- hexagonal GaN in P63mc, brittle cleavage along a (10-10) sheet of Sc solutes occupying Ga lattice sites, wurtzite phase, Sc areal density 1.51 nm⁻², i.e. 1 per 4 in-plane primitive cells, no net charge, cleavage between atomic layers separated by 1.84 Å, mixed Ga/N termination on each side: r²SCAN (remark: not checked against measurements) change in rigid work of separation per Sc atom relative to the pure crystal -0.51 eV, ideal cleavage strength (rigid separation) 35.8 GPa, change in peak cohesive stress (σ_max − σ_max,pure)/σ_max,pure -4.3 %